DFT results

HSE06-D3(BJ)//r2SCAN+rVV10 gives the reaction O-H* + Zr(NMe2)4 → O-Zr(NMe2)3* + HNMe2 (first ligand exchange) on non-crystalline SiO2 bearing 4.1 surface OH groups per nm² (1.45 nm² surface cell) (remark: r2SCAN+rVV10 missed its lab check on barriers; a higher saddle may lie on the way; a lower path may exist; one patch of a glass that a learned potential made; other bonds change too; the saddle covers only a later part of the step) an activation barrier (from the start of the path) of 0.26 eV, a transition-state energy (relative to the separated reactants) of -2.30 eV and an overall barrier (largest rise from any state to a later one, desorption included) of 0.88 eV.